crystal & symmetry & theory & remark & ΔH$_{f}$ [eV per atom] \\
\hline
MgLaAg & P-62m & LAK & doubtful: it includes the strain energy of another functional's geometry & -0.21 \\